K₂TlPbBr₆ (#14); r2SCAN+rVV10; thallium 6s density of states at the Fermi energy per eV per thallium atom 1.46; thallium 6p density of states at the Fermi energy per eV per thallium atom 0.015; lead 6s density of states at the Fermi energy per eV per lead atom 0.083; lead 6p density of states at the Fermi energy per eV per lead atom 0.17; bromine 4p density of states at the Fermi energy per eV per bromine atom 0.41
copper indium telluride (#160); r2SCAN+rVV10; copper 3d density of states at the Fermi energy per eV per copper atom 0.065; indium 5s density of states at the Fermi energy per eV per indium atom 0.045; indium 5p density of states at the Fermi energy per eV per indium atom 0.013; tellurium 5s density of states at the Fermi energy per eV per tellurium atom 0.004; tellurium 5p density of states at the Fermi energy per eV per tellurium atom 0.077
Sc2WCo5B2 (P4/mbm); DFT (r2SCAN); scandium 3d density of states at the Fermi energy per eV per scandium atom 0.20; tungsten 5d density of states at the Fermi energy per eV per tungsten atom 0.65; cobalt 3d density of states at the Fermi energy per eV per cobalt atom 0.29; boron 2p density of states at the Fermi energy per eV per boron atom 0.16
Na₃GaNp₃S₈ (#166); DFT (r2SCAN); gallium 4s density of states at the Fermi energy per eV per gallium atom 0.017; gallium 4p density of states at the Fermi energy per eV per gallium atom 0.001; neptunium 6d density of states at the Fermi energy per eV per neptunium atom 0.068; neptunium 5f density of states at the Fermi energy per eV per neptunium atom 0.53; sulfur 3p density of states at the Fermi energy per eV per sulfur atom 0.065
LaZr₂Zn (#99); DFT (r2SCAN); lanthanum 5d density of states at the Fermi energy per eV per lanthanum atom 1.36; lanthanum 4f density of states at the Fermi energy per eV per lanthanum atom 0.21; zirconium 4d density of states at the Fermi energy per eV per zirconium atom 1.07; zinc 3d density of states at the Fermi energy per eV per zinc atom 0.017
Ni₂CoSi (#11); DFT (r2SCAN); nickel 3d density of states at the Fermi energy per eV per nickel atom 0.77; cobalt 3d density of states at the Fermi energy per eV per cobalt atom 1.07; silicon 3p density of states at the Fermi energy per eV per silicon atom 0.21
Ca₂Au (#12); DFT (r2SCAN); calcium 3d density of states at the Fermi energy per eV per calcium atom 0.56; gold 5d density of states at the Fermi energy per eV per gold atom 0.032
RhIr4 (I4/m); DFT (r2SCAN); rhodium 4d density of states at the Fermi energy per eV per rhodium atom 1.08; iridium 5d density of states at the Fermi energy per eV per iridium atom 0.91
EuV₂O₆ (#12); DFT (r2SCAN); europium 5d density of states at the Fermi energy per eV per europium atom 0.039; europium 4f density of states at the Fermi energy per eV per europium atom 1.53; vanadium 3d density of states at the Fermi energy per eV per vanadium atom 0.45; oxygen 2p density of states at the Fermi energy per eV per oxygen atom 0.034
Rh5Zn2SiB2 (P4/mbm); DFT (r2SCAN); rhodium 4d density of states at the Fermi energy per eV per rhodium atom 0.30; zinc 3d density of states at the Fermi energy per eV per zinc atom 0.005; silicon 3p density of states at the Fermi energy per eV per silicon atom 0.094; boron 2p density of states at the Fermi energy per eV per boron atom 0.073
SrIrZn3 (P4/nmm); DFT (r2SCAN); strontium 4d density of states at the Fermi energy per eV per strontium atom 0.53; iridium 5d density of states at the Fermi energy per eV per iridium atom 0.28; zinc 3d density of states at the Fermi energy per eV per zinc atom 0.009
La₂Zn₃Al₅ (#72); DFT (r2SCAN); lanthanum 5d density of states at the Fermi energy per eV per lanthanum atom 0.40; lanthanum 4f density of states at the Fermi energy per eV per lanthanum atom 0.091; zinc 3d density of states at the Fermi energy per eV per zinc atom 0.008; aluminum 3p density of states at the Fermi energy per eV per aluminum atom 0.20
CaRhSb2 (R3m); r2SCAN+rVV10; calcium 3d density of states at the Fermi energy per eV per calcium atom 0.26; rhodium 4d density of states at the Fermi energy per eV per rhodium atom 0.32; antimony 5s density of states at the Fermi energy per eV per antimony atom 0.020; antimony 5p density of states at the Fermi energy per eV per antimony atom 0.42
Hf₂TaInC₂ (#194); DFT (r2SCAN); hafnium 5d density of states at the Fermi energy per eV per hafnium atom 0.38; tantalum 5d density of states at the Fermi energy per eV per tantalum atom 0.38; indium 5s density of states at the Fermi energy per eV per indium atom 0.018; indium 5p density of states at the Fermi energy per eV per indium atom 0.11; carbon 2p density of states at the Fermi energy per eV per carbon atom 0.036
Ca₂GaSn (#11); DFT (r2SCAN); calcium 3d density of states at the Fermi energy per eV per calcium atom 0.30; gallium 4s density of states at the Fermi energy per eV per gallium atom 0.012; gallium 4p density of states at the Fermi energy per eV per gallium atom 0.54; tin 5s density of states at the Fermi energy per eV per tin atom 0.006; tin 5p density of states at the Fermi energy per eV per tin atom 0.24
K4NaZn3F12 (Im-3m); DFT (r2SCAN); zinc 3d density of states at the Fermi energy per eV per zinc atom 0.71; fluorine 2p density of states at the Fermi energy per eV per fluorine atom 0.33
CaZnGa₂Al (#119); DFT (r2SCAN); calcium 3d density of states at the Fermi energy per eV per calcium atom 0.21; zinc 3d density of states at the Fermi energy per eV per zinc atom 0.009; gallium 4s density of states at the Fermi energy per eV per gallium atom 0.013; gallium 4p density of states at the Fermi energy per eV per gallium atom 0.22; aluminum 3p density of states at the Fermi energy per eV per aluminum atom 0.098
TaCoIrPt (#47); DFT (r2SCAN); tantalum 5d density of states at the Fermi energy per eV per tantalum atom 0.33; cobalt 3d density of states at the Fermi energy per eV per cobalt atom 0.38; iridium 5d density of states at the Fermi energy per eV per iridium atom 0.19; platinum 5d density of states at the Fermi energy per eV per platinum atom 0.17
Er₅Au₂Bi (#140); DFT (r2SCAN); erbium 5d density of states at the Fermi energy per eV per erbium atom 0.93; gold 5d density of states at the Fermi energy per eV per gold atom 0.075; bismuth 6s density of states at the Fermi energy per eV per bismuth atom 0.014; bismuth 6p density of states at the Fermi energy per eV per bismuth atom 0.18
TbRhGe₂ (#71); DFT (r2SCAN); terbium 5d density of states at the Fermi energy per eV per terbium atom 0.32; rhodium 4d density of states at the Fermi energy per eV per rhodium atom 0.26; germanium 4s density of states at the Fermi energy per eV per germanium atom 0.021; germanium 4p density of states at the Fermi energy per eV per germanium atom 0.17
Mg₄Ag₂Au (#166); DFT (r2SCAN); silver 4d density of states at the Fermi energy per eV per silver atom 0.017; gold 5d density of states at the Fermi energy per eV per gold atom 0.037
AuGa₂Se₄ (#111); r2SCAN+rVV10; gold 5d density of states at the Fermi energy per eV per gold atom 0.58; gallium 4s density of states at the Fermi energy per eV per gallium atom 0.009; gallium 4p density of states at the Fermi energy per eV per gallium atom 0.045; selenium 4p density of states at the Fermi energy per eV per selenium atom 0.66
Zr₂Ti₄N₃S₃ (#15); DFT (r2SCAN); zirconium 4d density of states at the Fermi energy per eV per zirconium atom 0.47; titanium 3d density of states at the Fermi energy per eV per titanium atom 0.91; nitrogen 2p density of states at the Fermi energy per eV per nitrogen atom 0.059; sulfur 3p density of states at the Fermi energy per eV per sulfur atom 0.093
La₁₁Ni₄Si₆ (#12); DFT (r2SCAN); lanthanum 5d density of states at the Fermi energy per eV per lanthanum atom 0.70; lanthanum 4f density of states at the Fermi energy per eV per lanthanum atom 0.056; nickel 3d density of states at the Fermi energy per eV per nickel atom 0.29; silicon 3p density of states at the Fermi energy per eV per silicon atom 0.20